Simulation summary

| Crystal | System | Theory | Remark | Result |
|---|---|---|---|---|
| amorphous InGaZnO$_4$ | O atom (bonded to 2 In and 1 Ga; 3.44 Å from the defect) at an O vacancy (charge +2; the missing O was bonded to 2 Ga and 1 Zn; nearest metals Ga at 1.6 Å, Zn at 1.9 Å, Zn at 2.5 Å, Ga at 2.8 Å and Zn at 3.1 Å) | r2SCAN | such values missed their lab check; a learned potential made the glass; includes a lasting rearrangement of the glass; the sign means little, as η is near 1 | ¹⁷O QCC (C_Q) 3.74 MHz; quadrupolar asymmetry parameter η$_Q$ 0.94 |
| amorphous SiO$_2$ with 4.1 OH/nm² | reaction O-H* + SiH4 → O-SiH3* + H2, 1.45 nm² cell, gas at 10 Pa | transition-state theory on optB88-vdW//r2SCAN+rVV10 | r2SCAN+rVV10 missed its lab check on sticking probabilities; one patch of a glass that a learned potential made; the slab has a lower form | log10 of the site-normalised net rate (s⁻¹) at 150 °C, parallel reactions not considered -11.3; log10 of the site-normalised net rate (s⁻¹) at 250 °C, parallel reactions not considered -9.0; log10 of the site-normalised net rate (s⁻¹) at 350 °C, parallel reactions not considered -7.3; log10 of the site-normalised net rate (s⁻¹) at 450 °C, parallel reactions not considered -6.2 |